Computed values

Crystal & System & Functional & d_min(Hf_molecule–Ir_surface) [Å] & d_min(N_molecule–Ir_surface) [Å] & Δd_max(Hf–N)/d0 upon adsorption [%] & Bader charge of the adsorbate [e] \\
\hline
bare iridium(111) & tetrakis(dimethylamido)hafnium adsorbed, 1.02 nm² cell & r²SCAN+rVV10 & 2.85 & 2.12 & 15 & 0.42 \\